compound, system, theory, force pulling the Si back (at 5.56 fs) [eV/Å], force pulling the Si back (at 11.5 fs) [eV/Å], force pulling the Si back (at 16.82 fs) [eV/Å], force pulling the Si back (at 23.93 fs) [eV/Å], force pulling the Si back (at 32.14 fs) [eV/Å], force pulling the Si back (at 39.62 fs) [eV/Å]
Cl/Si(111) with one Cl atop every surface Si atom, "recoil ejection of Si from the surface, kick along the outward normal to Si, 4 Si-Si bonds to the surface, 2.83 Å below the highest atom, 1.15 nm² cell at 0 K, one trajectory at 14.1 eV recoil", r2SCAN molecular dynamics, 3.52, 3.23, 4.06, 4.05, 2.00, 0.94